First-principles data

Compound, Case, Method, Remark, Result
an In vacancy near the interface of amorphous Al2O3 on amorphous In3GaZn2O8, 2.3 Å into the amorphous In3GaZn2O8 from interface 1, HSE06 hybrid DFT, one site in one model; the glass itself may hold the carrier; includes a wider rearrangement of the stack; this method missed its lab check, thermodynamic charge-state transition energy (0/-1) measured from the valence band top of amorphous In3GaZn2O8 1.57 eV; thermodynamic charge-state transition energy (-1/-3) measured from the valence band top of amorphous In3GaZn2O8 2.00 eV
indium vacancy with incorporated hydrogen near the interface between amorphous HfO2 and the amorphous In3GaZn2O8 beneath it, 3.2 Å into the amorphous In3GaZn2O8 from interface 1, HISS, one site in one model; includes a wider rearrangement of the stack; the same calculation in HSE06 missed its lab check, thermodynamic charge-state transition energy (+2/+1) measured from the valence band top of amorphous In3GaZn2O8 1.10 eV; thermodynamic charge-state transition energy (+1/0) measured from the valence band top of amorphous In3GaZn2O8 1.29 eV